DFT results

At the PET-OMAD-S (machine-learned potential) level, ZnNa₄Sb₂ [R3̄m] shows a C11 of 33.04 GPa, a C12 of 8.11 GPa, a C13 of 7.36 GPa, a C33 of 40.93 GPa and a C44 of -0.46 GPa.